Calculations on a Cl atom (in Cl2Ge; bonded to Ge) of reacted GeCl4 (split into Cl2Ge (on O and Ru) and 2 × Cl (on Ru)) on O(2×2)/Ru(0001) surface with hcp-site O at 1/4 ML coverage (adsorbed at an areal density of 0.99/nm²) with r²SCAN+rVV10 (remark: other products may be lower) yield a r(Cl-Ge) of 2.14 Å and a vertical position with respect to the top non-H surface atom prior to adsorption of 3.0 Å.
Calculations on a surface Cl atom (bonded to Ge; level with the surface's top heavy atom; one of 8 alike) of Ge(100)-(2×1), with one Cl on each dimer atom with r²SCAN+rVV10 yield a r(Cl-Ge) of 2.15 Å.
With r²SCAN+rVV10, we obtain for a Cl atom (bonded to Ge; accepting 2 H bonds from O; one of 2 alike) of intact adsorbed GeCl2 on hydroxylated α-Al2O3(0001), with 15.3 bridging OH per nm² (coverage 0.73 per nm²) a r(Cl-Ge) of 2.32 Å, a shortest H-bond length H···A (accepted from O) of 2.23 Å and a vertical position with respect to the top non-H surface atom prior to adsorption of 2.8 Å.
Calculations on a Cl atom (in Cl3Ge; bonded to Ge; one of 3 alike) of reacted GeCl4 (split into Cl3Ge (on Ge) and Cl (on Si)) on Si0.5Ge0.5(100)(2×1) surface with one hydrogen atom bonded to each end of every dimer (adsorbed at an areal density of 0.82/nm²) with r²SCAN+rVV10 (remark: one random arrangement of the alloy; other products may be lower) yield a r(Cl-Ge) of 2.16 Å and a vertical position with respect to the top non-H surface atom prior to adsorption of 3.2 Å.